Computed values

| Compound | Space group | Method | Volume [Å³/atom] |
|---|---|---|---|
| Mg₂CdTi₃Ru₃Ir₃ | Imm2 | SCAN+rVV10 | 14.5 |